Calculated properties

[r2SCAN with HSE06 band edges] delta-BiB3O6, boron interstitial (B_i) (remark: further charges may be stable): ZPL energy for hole capture by the +1 charge state = 3.08 eV, reorganisation energy λ for hole capture by a centre of charge +1 = 1.09 eV, PL band maximum ħω_max for radiative capture of a VBM hole in charge state +1 = 1.99 eV, emission bandwidth at 300 K for hole capture by a center of charge +1 = 0.78 eV
[DFT-r2SCAN] Y2Pd3Au3 in R32, 197Au Mössbauer spectrum: Au quadrupole splitting = -2.73 mm/s, V_zz(Au) = -25.3 ×10²¹ V/m², (V_xx − V_yy)/V_zz at the Au site = 0.34